First-principles data

When CF2 on hydroxylated β-Ga2O3(010) with 5.8 μ1-OH and 5.8 bridging OH per nm² (molecular adsorption, coverage 0.73 nm⁻²) is calculated with r²SCAN+rVV10 (remark: at best metastable, as a reacted form is lower in r2SCAN+rVV10; a bond of the surface opens), the shortest C_ads–Ga_surf bond distance is 2.01 Å, the shortest C_ads–O_surf bond distance is 1.31 Å, the shortest donor-H-to-acceptor distance in O-H···F hydrogen bonds from the surface is 1.71 Å and the largest C-F bond length change upon adsorption is 0.190 Å.
When the recoil ejection of O from the surface of rearranged form of amorphous SiO2 with OH (O bonded to 2 Si atoms of the slab and 1.59 Å lower than the highest atom, initial velocity along the outward normal, 1.45 nm² supercell, T = 0 K) is calculated with r²SCAN molecular dynamics (remark: not checked against measurements; a learned potential made the glass; from the kinematics of one elastic head-on hit from behind, so not a sputtering threshold), the min. He ion impact energy for threshold recoil is 19.1 eV, the min. Ne ion impact energy for threshold recoil is 12.4 eV, the min. Ar ion impact energy for threshold recoil is 15.0 eV, the min. Kr ion impact energy for threshold recoil is 22.7 eV, the min. Xe ion impact energy for threshold recoil is 31.6 eV and the threshold electron energy for knock-on ejection is 82.5 keV.
We ran LDA on HfO2 (Pca2₁) ((101) film, biaxial strain ε = -3%, uniform switching, oxygen passing through the cation planes via the Pbcm structure) (remark: not checked against measurements) and found that its polarization reversal barrier is 128.5 meV per formula unit and its c-axis spontaneous polarization, half the polarization change on switching is 65.5 μC/cm2.
We ran ωB97X-D3(BJ) on gaseous Mo(NtBu)Me2⁺ (doublet, cation of: (tert-butylimido)dimethylmolybdenum) and found that its zero-point energy is 5.389 eV.
We ran r²SCAN on HSE06 geometries on the vacancy-P pair (V(C)–P(Si)) in 4H-SiC (4H polytype, charge 0, spin 1/2, on the quasi-cubic site of C and the quasi-cubic site of Si, about Cs symmetry, nucleus: P with 3 C at 1.85 to 1.86 Å, part of the defect, 3.13 Å from the atom with the most spin) (remark: the isotropic part lacks core polarization) and found that its A_iso(³¹P) is -25.5 MHz and its ³¹P anisotropic hyperfine coupling constant b (A∥ = a + 2b) is -5.41 MHz.
We ran ωB97X-D3(BJ) on gaseous SiCpCl2⁺ (singlet, cation of: dichloro(cyclopentadienyl)silicon) and found that its shortest Si–C bond length (central atom to ligand) is 1.916 Å, its longest centre–ligand distance r_max(Si–C) is 3.070 Å, its silicon–chlorine distance (centre to ligand) is 1.979 Å, its angle between two Si–Cl bonds is 114 °, its minimum Cl–Si–Cp angle is 100 ° and its largest Cl–Si–Cp(centroid) angle is 145 °.
When the reaction H2 → H* + H* (dissociative adsorption) on bare amorphous InGaZnO4 (1.16 nm² cell) is calculated with r²SCAN+rVV10 (remark: this method missed its lab check on barriers; a product with both H on O may be much lower; one patch of a glass that a learned potential made), the reverse activation energy is 0.56 eV.
When PdSbSe (P213) (DFT-r2SCAN optimised crystal structure) is calculated with HSE06 + Boltzmann transport with a constant mean free path (remark: not checked against measurements), the orbital MR (B ⊥ I, Bλ = 100 T nm, three-axis average) is 1.8 %, the orbital MR (B ⊥ I, Bλ = 1000 T nm, three-axis average) is 64 %, the orbital magnetoresistance with field parallel to current (average of three axes, B times mean free path = 100 T nm) is 0.94 % and the orbital magnetoresistance with field parallel to current (average of three axes, B times mean free path = 1000 T nm) is 24 %.